Simulation summary

Ge2Si in P-42m by HSE06 with spin-orbit coupling → offset of the lowest direct bandgap above the fundamental bandgap (HSE06 hybrid functional with spin–orbit interaction) 0.06 eV, decrease in the HSE06 bandgap on including SOC 0.08 eV
orthorhombic ZnSiO3 (zinc metasilicate) in Pnma, #62 by HSE06 with spin-orbit coupling → offset of the lowest direct bandgap above the fundamental bandgap (HSE06 hybrid functional with spin–orbit interaction) 0.00 eV, decrease in the HSE06 bandgap on including SOC 0.01 eV
orthorhombic ScGaO3 in Pnma, #62 by HSE06 with spin-orbit coupling → offset of the lowest direct bandgap above the fundamental bandgap (HSE06 hybrid functional with spin–orbit interaction) 0.00 eV, decrease in the HSE06 bandgap on including SOC 0.00 eV
orthorhombic GaAl4Sb5 in Cmc2_1, #36 by HSE06 with spin-orbit coupling → offset of the lowest direct bandgap above the fundamental bandgap (HSE06 hybrid functional with spin–orbit interaction) 0.02 eV, decrease in the HSE06 bandgap on including SOC 0.24 eV
monoclinic CaPb2S3 in C2/m, #12 by HSE06 with spin-orbit coupling → offset of the lowest direct bandgap above the fundamental bandgap (HSE06 hybrid functional with spin–orbit interaction) 0.00 eV, decrease in the HSE06 bandgap on including SOC 0.47 eV
tetragonal Sr4Bi2O in I4mm, #107 by HSE06 with spin-orbit coupling → offset of the lowest direct bandgap above the fundamental bandgap (HSE06 hybrid functional with spin–orbit interaction) 0.16 eV, decrease in the HSE06 bandgap on including SOC 0.56 eV
α-GeSe in Pnma by HSE06 with spin-orbit coupling → offset of the lowest direct bandgap above the fundamental bandgap (HSE06 hybrid functional with spin–orbit interaction) 0.00 eV, decrease in the HSE06 bandgap on including SOC 0.03 eV
rhombohedral PbBi2S4 in R-3m, #166 by HSE06 with spin-orbit coupling → offset of the lowest direct bandgap above the fundamental bandgap (HSE06 hybrid functional with spin–orbit interaction) 0.00 eV, decrease in the HSE06 bandgap on including SOC 0.63 eV
tetragonal RbCuO in I4/mmm, #139 by HSE06 with spin-orbit coupling → offset of the lowest direct bandgap above the fundamental bandgap (HSE06 hybrid functional with spin–orbit interaction) 0.00 eV, decrease in the HSE06 bandgap on including SOC 0.02 eV
orthorhombic Zn3BeTe4 in Cmcm, #63 by HSE06 with spin-orbit coupling → offset of the lowest direct bandgap above the fundamental bandgap (HSE06 hybrid functional with spin–orbit interaction) 0.25 eV, decrease in the HSE06 bandgap on including SOC 0.27 eV
BeTe in P42/mnm by HSE06 with spin-orbit coupling → offset of the lowest direct bandgap above the fundamental bandgap (HSE06 hybrid functional with spin–orbit interaction) 0.26 eV, decrease in the HSE06 bandgap on including SOC 0.31 eV
tetragonal Ca4Bi2O in I4/mmm, #139 by HSE06 with spin-orbit coupling → offset of the lowest direct bandgap above the fundamental bandgap (HSE06 hybrid functional with spin–orbit interaction) 0.34 eV, decrease in the HSE06 bandgap on including SOC 0.57 eV
BiBO3 in Cc by HSE06 with spin-orbit coupling → offset of the lowest direct bandgap above the fundamental bandgap (HSE06 hybrid functional with spin–orbit interaction) 0.12 eV, decrease in the HSE06 bandgap on including SOC 0.70 eV
tetragonal HgCd3Te4 in I-42m, #121 by HSE06 with spin-orbit coupling → offset of the lowest direct bandgap above the fundamental bandgap (HSE06 hybrid functional with spin–orbit interaction) 0.00 eV, decrease in the HSE06 bandgap on including SOC 0.30 eV
orthorhombic Cu2MgSiTe4 in Pmn2_1, #31 by HSE06 with spin-orbit coupling → offset of the lowest direct bandgap above the fundamental bandgap (HSE06 hybrid functional with spin–orbit interaction) 0.19 eV, decrease in the HSE06 bandgap on including SOC 0.21 eV
monoclinic PdS2 (palladium disulfide) in P2_1/c, #14 by HSE06 with spin-orbit coupling → offset of the lowest direct bandgap above the fundamental bandgap (HSE06 hybrid functional with spin–orbit interaction) 0.44 eV, decrease in the HSE06 bandgap on including SOC 0.00 eV
LiBiS2 in I41/amd by HSE06 with spin-orbit coupling → offset of the lowest direct bandgap above the fundamental bandgap (HSE06 hybrid functional with spin–orbit interaction) 0.00 eV, decrease in the HSE06 bandgap on including SOC 0.98 eV
monoclinic HgZn3Se3S in Cm, #8 by HSE06 with spin-orbit coupling → offset of the lowest direct bandgap above the fundamental bandgap (HSE06 hybrid functional with spin–orbit interaction) 0.00 eV, decrease in the HSE06 bandgap on including SOC 0.09 eV
orthorhombic BeSiP2 in Pna2_1, #33 by HSE06 with spin-orbit coupling → offset of the lowest direct bandgap above the fundamental bandgap (HSE06 hybrid functional with spin–orbit interaction) 0.20 eV, decrease in the HSE06 bandgap on including SOC 0.02 eV
tetragonal InSe (indium(II) selenide) in I4/mcm, #140 by HSE06 with spin-orbit coupling → offset of the lowest direct bandgap above the fundamental bandgap (HSE06 hybrid functional with spin–orbit interaction) 0.00 eV, decrease in the HSE06 bandgap on including SOC 0.02 eV
ilmenite-type CuVO3 in R-3, #148 by HSE06 with spin-orbit coupling → offset of the lowest direct bandgap above the fundamental bandgap (HSE06 hybrid functional with spin–orbit interaction) 0.04 eV, decrease in the HSE06 bandgap on including SOC 0.02 eV
NaBiS2 in I41/amd by HSE06 with spin-orbit coupling → offset of the lowest direct bandgap above the fundamental bandgap (HSE06 hybrid functional with spin–orbit interaction) 0.00 eV, decrease in the HSE06 bandgap on including SOC 0.96 eV
orthorhombic CaBi2O5 in Pbca, #61 by HSE06 with spin-orbit coupling → offset of the lowest direct bandgap above the fundamental bandgap (HSE06 hybrid functional with spin–orbit interaction) 0.00 eV, decrease in the HSE06 bandgap on including SOC -0.02 eV
Ge4TeSe3 in Pmn21 by HSE06 with spin-orbit coupling → offset of the lowest direct bandgap above the fundamental bandgap (HSE06 hybrid functional with spin–orbit interaction) 0.08 eV, decrease in the HSE06 bandgap on including SOC 0.06 eV